First-principles data

We ran r2SCAN on r2SCAN+rVV10 geometries on one HF molecule in borosilicate glass with an atomic ratio B:Si = 4:15 (modeled as Si<sub>30</sub>B<sub>8</sub>O<sub>72</sub>) (at one cell's bottleneck, in a ring of 8 Si and 8 O atoms, centred 1.85 Å from the nearest atom of the undisturbed glass, closest contact H to O 1.63 Å) (remark: not checked against measurements; the glass is a bond-switching model) and found that its gas permeation barrier, taken as the maximum insertion energy along the easiest path through the glass with respect to the free gas is 0.08 eV and its diffusion activation energy E<sub>D</sub> (maximum along the most favourable pathway through the glass, measured from the most stable site) is 0.52 eV.